Simulation summary

Task: estimate the r2SCAN+rVV10 with HSE06 band edges result for trigonal ZrSe2 (0001) on a corundum-type Mg4Nb2O9 (0001) substrate.
Answer: valence offset (film less substrate) 0.391 eV and conduction offset (film less substrate) -4.01 eV